DFT results

Q: What does r²SCAN+rVV10 give for Ti(OiPr)4 adsorbed on hydroxylated monoclinic ZrO2(-111), with 4.5 bridging OH per nm² (molecularly adsorbed at 0.56 per nm²) (remark: a bond of the surface opens)?
A: The shortest adsorbate–surface O–Zr distance is 2.23 angstrom, the shortest adsorbate–surface Ti–O distance is 2.06 angstrom, the min. d(H···O), H-bond with surface O-H as the donor is 1.65 angstrom, the largest Ti-O bond length change upon adsorption is 0.213 angstrom, the largest C-O bond length change upon adsorption is 0.032 angstrom and the largest change in C-C bond length on adsorption is -0.010 angstrom.